Computed values

Pt7Sn3 (110) [C2/m], 7.6 Å thick by DFT-PBEsol -> work function 5.02 eV
ScTa2Ru [Immm], (100) surface, 9.5 Å film by r²SCAN+SOC -> work function 3.49 eV
Bi2GaHf6 (10-10) [P-62m], 13.1 Å thick by DFT-r2SCAN -> work function 3.81 eV
YCuBC [P4/nmm], (100) surface, 5.3 Å film by HISS (remark: doubtful) -> work function 3.72 eV